We ran r²SCAN on BN (space group F-43m) (carriers: electrons, per-atom: 0.1) and found that its superconducting temperature with 0.1 electrons per atom in r2SCAN is 27 K, its superconducting temperature by anisotropic theory with 0.1 electrons per atom in r2SCAN is 27.1 K, its electron-phonon coupling λ with 0.1 electrons per atom in r2SCAN is 0.65 and its logarithmic mean energy of the phonons that couple with 0.1 electrons per atom in r2SCAN is 83.2 meV.